1. Cl2 adsorbed on the bare (110) facet of Mo, coverage 0.89 per nm², reacted: split into 2 × Cl (on Mo), 1 Cl-Cl bond opened: r2SCAN+rVV10 total Bader charge of the atoms originally in the adsorbate -1.29 e, adsorbate-induced work function change -0.14 eV
2. HCl adsorbed on fluorinated monoclinic HfO2(001), with 7.6 bridging F per nm², coverage 0.95 per nm², reacted: split into Cl (on Hf) and H (on O), 1 Cl-H bond opened: r2SCAN+rVV10 (remark: one of several forms of this termination; the surface is metastable, as it has a lower form) total Bader charge of the atoms originally in the adsorbate -0.04 e, adsorption-induced change in vacuum level, ΔE_vac 0.24 eV
3. SiH4 on the bare RuAl(110) surface, coverage 1.00 per nm², reacted: split into SiH2 (on Ru) and 2 × H (on Ru), 2 Si-H bonds opened: r2SCAN+rVV10 total Bader charge of the atoms originally in the adsorbate -0.44 e, adsorbate-induced work function change 0.18 eV
4. GeCl4 adsorbed on bare Co(0001), coverage 1.19 per nm², reacted: split into Ge (on Co) and 4 × Cl (on Co), 4 Ge-Cl bonds opened: r2SCAN+rVV10 total Bader charge of the atoms originally in the adsorbate -1.99 e, adsorbate-induced work function change -0.08 eV, adsorbate magnetic moment, Hirshfeld spin analysis, magnitude 0.03 μB